According to LAK, L21 Zn2AuAg (r2SCAN-optimized geometry) has a ballistic conductance per unit area across the (001) plane of 0.876 ×10¹⁵ S/m², a ballistic conductance per unit area across the (110) plane of 0.856 ×10¹⁵ S/m² and a ballistic conductance per unit area across the (111) plane of 0.887 ×10¹⁵ S/m². At the DFT-PBEsol level, the point defect W_Al in B2 nickel monoaluminide (space group Pm-3m, No. 221) (remark: not checked against measurements) shows a formation energy change ΔE_form for a -1.5% hydrostatic change in cell volume of 78 meV, a formation energy change ΔE_form for a +1.5% hydrostatic change in cell volume of -72 meV, a formation energy relative to the unstrained crystal at -2% biaxial strain in the (001) plane of 67 meV, a formation energy relative to the unstrained crystal at +2% biaxial strain in the (001) plane of -71 meV, a ΔE^f (σ ∥ [100], ε = -1%) of 10 meV and a ΔE^f (σ ∥ [100], ε = +1%) of -11 meV.